Ti2WMoC3 (P1), Sc substituting for Ti (site 2 of 2), 1 in 8 / r2SCAN / average DOS within approximately ±0.4 eV of the Fermi level 0.365 states/eV per atom
N8TaY3Zr3 (R-3m), Pb_Zr, 1 in 12 / SG4 / average DOS within approximately ±0.4 eV of the Fermi level 0.181 states/eV per atom
tantalum diselenide (Cmcm) / LDA / average DOS within approximately ±0.4 eV of the Fermi level 0.676 states/eV per atom
Ag4Au4Sn (I4/mmm), V_Ag⁰, 27-atom cell / HSE06 / average DOS within approximately ±0.4 eV of the Fermi level 0.239 states/eV per atom
NbS3Te3W2 (Cm), V_S⁰ (site 2 of 3), 27-atom cell / rVV10 / average DOS within approximately ±0.4 eV of the Fermi level 0.428 states/eV per atom
C2SeSnZr4 (P-6m2), Se_C⁰, 32-atom cell / HSE06 (remark: doubtful) / average DOS within approximately ±0.4 eV of the Fermi level 0.258 states/eV per atom
nickel diphosphide (Pnnm), Cu_Ni, 1 in 8 / HSE06 / average DOS within approximately ±0.4 eV of the Fermi level 0.198 states/eV per atom
θ-tantalum nitride / HSE06 / average DOS within approximately ±0.4 eV of the Fermi level 0.022 states/eV per atom
Ca4Ag16Bi3Sb (P-43m) / HSE06 (remark: doubtful) / average DOS within approximately ±0.4 eV of the Fermi level 0.314 states/eV per atom
ordered W0.25Mo0.75C (Pmn2_1), Mo_W⁰, 32-atom cell / rev-vdW-DF2 / average DOS within approximately ±0.4 eV of the Fermi level 0.218 states/eV per atom
dicobalt boride (I4/mcm), F_B, 1 in 8 / r2SCAN / average DOS within approximately ±0.4 eV of the Fermi level 0.763 states/eV per atom / spin polarization around the Fermi energy -59.34 % / net magnetic moment of the simulation cell (spin only) 22.7 μB / maximum site-projected spin moment 1.733 μB
Pd25Ta9Zn2 (C2), far pair / rev-vdW-DF2 / average DOS within approximately ±0.4 eV of the Fermi level 0.455 states/eV per atom